DFT results

r2SCAN predicts that a neutral Ge-on-Si antisite (next to 4 Ge, 1 Mo, 1 Si and 4 W) in W2MoGe2Si4 (Fmm2) (27-atom cell, from the pure elements) has a formation energy of 0.64 eV.

optB88-vdW predicts that neutral Bi_{Fe} in R-phase bismuth ferrite (30-atom cell) has a net spin moment of the cell of 5 μB and a largest spin moment on one atom of 3.685 μB.

EAM (force field) predicts that the (001) surface of TiAl (C2/m) (4.3 Å film) has a surface energy of 1.23 J/m2.

Experiment gives SnSe (Pnma) a work function of 3.9 eV. PBEsol gives the (1 1 0) surface plane of rocksalt tin monoselenide (6.3 Å film) a work function of 4.13 eV.

AM05 predicts that a slab cut parallel to the (001) plane of indium monotelluride (about 9 Å thick, with Ga for the outermost In) has a density of states within about 0.2 eV of the Fermi level of 0.527 states/eV per atom.

PET-MAD-S 1.6 (machine-learned potential) predicts that Al2Hf6CN (C2/m, No. 12) has a formation energy of -0.86 eV/atom.

PBE+D3(BJ) predicts that a neutral Sn vacancy (next to 4 Sn) in GeSn7 (P-43m) (32-atom cell) has a density of states within about 0.4 eV of the Fermi level of 0.314 states/eV per atom.

PBE+D3(BJ) predicts that Ga4TeSe3 (P3m1) has a lattice constant a of 3.853 Å and a lattice constant c of 16.09 Å.

PBE predicts that the (1 1 0) surface plane of AgSe (F-43m, No. 216) (8.3 Å film) has a work function of 5.64 eV.

MACE-MPA-0 (machine-learned potential) gives GaAlNd2O6 (R-3, No. 148) a transverse speed of sound in a polycrystal of 3.599 km/s and an elastic Debye temperature of 531.7 K.

LAK predicts that Pt5S5Se3Te2 (Cm) (remark: doubtful: it includes the strain energy of another functional's geometry) has a formation energy of -0.36 eV/atom.

LDA gives In4AlGaAs6 (C222) a theoretical band gap of 0.00 eV.

SevenNet-l3i5 (machine-learned potential) gives N_{C} in Ge7C (P-43m, No. 215) (1 in 4) a substitution energy of -0.88 eV.

LDA predicts that PZT 50/50 (P4mm, No. 99) (remark: doubtful: it includes the strain energy of another functional's geometry) has a formation energy of -2.71 eV/atom.

HSE06 gives Cl substituting for O in monoclinic NaOH (P21/m) (1 in 8) (remark: doubtful) a net spin moment of the cell of 0.000 μB and a largest spin moment on one atom of 0.000 μB.

PBEsol predicts that NbVO4 (I-4m2, No. 119) has a volume of 12.0 Å³/atom.

HSE06@PBE gives the (0 0 1) surface plane of monoclinic zinc tungstate (7.5 Å film) an ionization energy of 8.79 eV.

PBE+D3(BJ) predicts that VHfS4 (P2/m, No. 10) has a density of states within about 0.2 eV of the Fermi level of 0.460 states/eV per atom, a spin polarisation near the Fermi level of 86.97 % and a largest spin moment on one atom of 1.020 μB.

GFN1-xTB (tight binding) predicts that I substituting for Se in a sheet of PtSe2 (1 in 24) has a theoretical widest gap near the Fermi level of 0.859 eV and a theoretical gap between filled and empty levels of 0.000 eV.

LDA predicts that Al_{Si} in willemite-II silicon nitride (8.33% Al) has a net spin moment of the cell of 1 μB and a largest spin moment on one atom of 0.098 μB.

r2SCAN predicts that Ge_{Al} in fluorite-type platinum dialuminide (1 in 16) (remark: doubtful: it includes the strain energy of another functional's geometry) has a substitution energy of 0.82 eV.

PBE gives F substituting for N (next to 6 W) in W3MoN4 (P-6m2) (1 in 12) a density of states within about 0.4 eV of the Fermi level of 0.458 states/eV per atom.

PBE gives neutral O_{i} in SnGe3Si8 (P1, No. 1) (24-atom cell, from the pure elements) a formation energy of -2.48 eV.

PBE predicts that Ga2BP3 (Pm, No. 6) has a mean electron effective mass of 0.31 m_e.